Calculated properties

Q: What does mBEEF give for the (100) surface of In2AsSb (space group P4/nmm) (5.7 Å film)?
A: The vacuum work function is 4.63 eV.

Task: estimate the r2SCAN result for the (11-20) surface of MnRh3Ga2 (space group P-3m1) (6.3 Å film).
Answer: vacuum work function 4.66 eV

Q: What does EV93 give for the (010) surface of Sc3Cu (space group Pnma) (8.7 Å film)?
A: The vacuum work function is 2.89 eV.

Task: estimate the r2SCAN result for a (110)-oriented GdAg2 surface (space group No. 139) (thickness t = 13.0 Å).
Answer: vacuum work function 3.51 eV

Task: estimate the PBEsol+D3(BJ) result for a (100)-oriented SrAg2GaGe surface (space group No. 107) (thickness t = 4.5 Å).
Answer: vacuum work function 3.71 eV

Q: What does PBEsol give for a (111)-oriented L12 ZrPt3 surface (thickness t = 6.9 Å)?
A: The vacuum work function is 5.07 eV.

Q: What does r2SCAN give for a (010)-oriented MoPt2-type WPt2 surface (thickness t = 3.9 Å)?
A: The vacuum work function is 5.38 eV.

Task: estimate the r2SCAN result for a (100)-oriented CaNiAsN surface (space group No. 129) (thickness t = 5.5 Å).
Answer: vacuum work function 3.17 eV

Q: What does HSE06 give for a (100)-oriented Pt2Pd2Ni5 surface (space group No. 12) (thickness t = 15.6 Å)?
A: The vacuum work function is 4.46 eV.

Task: estimate the HLE17 result for a (100)-oriented AgAl3 surface (space group No. 129) (thickness t = 12.9 Å).
Answer: vacuum work function 4.75 eV

Task: estimate the r2SCAN result for a (010)-oriented Nb2Co3Cu surface (space group No. 40) (thickness t = 8.2 Å).
Answer: vacuum work function 4.15 eV

Task: estimate the LDA result for a (010)-oriented MgYRh surface (space group No. 62) (thickness t = 8.1 Å).
Answer: vacuum work function 3.57 eV

Q: What does TM give for a (100)-oriented MgGa surface (space group No. 63) (thickness t = 9.8 Å)?
A: The vacuum work function is 3.93 eV.

Task: estimate the LDA result for a (100) film of BaPdSn3 (about 10 Å thick).
Answer: vacuum work function 4.01 eV

Q: What does rMS-RPBEl give for a (110)-oriented film of TaCuZn2 (thickness: approx. 8 Å)?
A: The vacuum work function is 4.21 eV.

Task: estimate the rVV10 result for a (10-10)-oriented U2Co3Si surface (space group No. 194) (thickness t = 13.1 Å).
Answer: vacuum work function 3.73 eV